DFT results

| formula | space group | system | functional | remark | result |
|---|---|---|---|---|---|
| Si | Ia-3 | +0.5% biaxial strain in the (111) plane | modified Tersoff (force field) | - | strain energy E_s 0.299 meV atom⁻¹; mean biaxial stress (tension positive) 0.554 GPa |
| Pb3Sn2SeTe4 | I4mm | +2.4% uniaxial strain along [100] | LDA | - | strain energy E_s 2.397 meV atom⁻¹; stress along the uniaxial loading direction (positive for tension) 1.027 GPa |
| Li2CdGeSe2Te2 | Fmm2 | +1% biaxial strain in the (010) plane | LDA | - | strain energy E_s 0.924 meV atom⁻¹; mean biaxial stress (tension positive) 0.623 GPa |
| SnZnF6 | R-3 | -1.5% biaxial strain in the (0001) plane | PBEsol | - | strain energy E_s 0.468 meV atom⁻¹; mean biaxial stress (tension positive) -0.379 GPa |
| HgAg2GeTe4 | I-4 | +1.5% biaxial strain in the (001) plane | r2SCAN | - | strain energy E_s 1.634 meV atom⁻¹; mean biaxial stress (tension positive) 0.532 GPa |
| InAl3N2As2 | P3m1 | +0.5% biaxial strain in the (11-20) plane | PET-OMAD-S (machine-learned potential) | - | strain energy E_s 0.372 meV atom⁻¹; mean biaxial stress (tension positive) 0.677 GPa |
| Ni2Ti | Cmcm | +2% uniaxial strain along [010], other dimensions held | MEAM (force field) | doubtful: it relaxed to a cell whose proportions differ from the given one's by over 8% | strain energy E_s 3.327 meV atom⁻¹; stress along the uniaxial loading direction (positive for tension) 4.002 GPa |
| ZnGaInO4 | R3m | -1% biaxial strain in the (10-10) plane | PET-OMAD-S+D3(BJ) (machine-learned potential) | - | strain energy E_s 1.695 meV atom⁻¹; mean biaxial stress (tension positive) -2.376 GPa |
| Al3GaN4 | P3m1 | +2.4% uniaxial strain along [0001], other dimensions held | PET-MAD-S 1.6 (machine-learned potential) | - | strain energy E_s 7.040 meV atom⁻¹; stress along the uniaxial loading direction (positive for tension) 8.696 GPa |
| A15 Nb3Ge | - | +1.5% uniaxial strain along [110] | SevenNet-l3i5 (machine-learned potential) | - | strain energy E_s 2.090 meV atom⁻¹; stress along the uniaxial loading direction (positive for tension) 2.550 GPa |
| Mg2Ca2Sr2AsP3 | Cm | +2.25% shear strain between [001] and [010] | r2SCAN | - | strain energy E_s 1.606 meV atom⁻¹; shear stress τ 0.905 GPa |
| Lu4PbBaO8 | Amm2 | +3% biaxial strain in the (001) plane | PBEsol | - | strain energy E_s 16.80 meV atom⁻¹; mean biaxial stress (tension positive) 5.983 GPa |
| In7P6Sb | R3m | +4.5% shear strain between [1-100] and [11-20] | r2SCAN | - | strain energy E_s 5.575 meV atom⁻¹; shear stress τ 1.512 GPa |
| In2Al2As3Sb | R3m | +3% uniaxial strain along [1-100] | r2SCAN | - | strain energy E_s 6.248 meV atom⁻¹; stress along the uniaxial loading direction (positive for tension) 2.456 GPa |
| Cd3Mg2S3Te2 | R3m | +1.6% uniaxial strain along [11-20], other dimensions held | r2SCAN | - | strain energy E_s 1.686 meV atom⁻¹; stress along the uniaxial loading direction (positive for tension) 1.179 GPa |
| ZnTiO3 | Cmc21 | +3% uniaxial strain along [010], other dimensions held | PBEsol | - | strain energy E_s 5.763 meV atom⁻¹; stress along the uniaxial loading direction (positive for tension) 5.657 GPa |